Rh₄Zr₃ in R-3 / r2SCAN / unscreened plasma frequency: 2.45 eV / √⟨v_F²⟩: 2.49 ×10⁵ m/s / resistivity–mean free path product (ρλ): 22.7 ×10⁻¹⁶ Ω m² / plasma frequency along the direction where it is lowest: 2.38 eV / maximum plasma frequency: 2.57 eV / resistivity–mean free path product along the best axis: 21.8 ×10⁻¹⁶ Ω m²
InZnY₂ in Fm-3m / r2SCAN / NN Y–In separation: 3.18 Å / NN Y–Zn separation: 3.18 Å
La₃Te₂S₂ in C2/m / r2SCAN+rVV10 / barycentre of the filled part of the Te 5p band referenced to the Fermi energy: -3.44 eV / number of electrons in occupied 3p states per S atom: 4.6 / barycentre of the filled part of the S 3p band referenced to the Fermi energy: -4.09 eV
In₂SeS₂ in I4₁md / r2SCAN+rVV10 / energy above the hull (EAH): 70 meV per atom / E_coh: 3.50 eV per atom / calculated density: 4.10 g/cm³
C16H19IO3S in P-1 / r2SCAN+rVV10 / valence-band separation Ev1 − Ev2: 0.37 eV
BaMgGe in P213 / HSE06 / calculated Eg^dir: 1.35 eV / calculated electronic band gap Eg with SOC included: 0.82 eV
AlPtIrMg in F-43m / r2SCAN / mean Bader effective charge QB of Mg: 1.63 e / mean Bader effective charge QB of Ir: -1.96 e / mean Bader effective charge QB of Pt: -1.84 e / mean Bader effective charge QB of Al: 2.17 e
ZnMgAgF₆ in C2/c / r2SCAN / effective mass of holes at an angle of 15° to [10−1]: 3.1 m0 / mh* (∥ b): 4.0 m0 / effective mass of holes at an angle of 17° to [101]: 5.4 m0
Au₂V₃Ti₃ in R32 / r2SCAN / unscreened plasma frequency: 1.06 eV / √⟨v_F²⟩: 1.40 ×10⁵ m/s / resistivity–mean free path product (ρλ): 69.4 ×10⁻¹⁶ Ω m² / plasma frequency along the direction where it is lowest: 0.93 eV / maximum plasma frequency: 1.12 eV / resistivity–mean free path product along the best axis: 64.8 ×10⁻¹⁶ Ω m²
SrCo(PO4)2 in R-3 / r2SCAN+U shifted to the HSE06 gap / refractive index extrapolated to infinite wavelength: 2.15 / ε∞: 4.63 / index of refraction at 589 nm: 2.42 / zero-frequency electronic birefringence Δn(0): 0.014 / Δn at 589 nm: 0.010 / photon energy hν at the 1 per micron onset of direct absorption: 2.53 eV
V3Co3Pt2 in Pmmm / r2SCAN / heat of formation: -0.3 eV per atom
Cu₂ErDyO₂Se₂ in P4mm / r2SCAN / electron effective mass for density of states calculations: 0.26 m0 / effective conduction band density of states (300 K): 3.4e+18 per cm³ / energy separation to the next conduction band: 0.60 eV / hole effective mass: 0.82 m0 / hole DOS effective mass: 2.5 m0 / effective valence band density of states (300 K): 1e+20 per cm³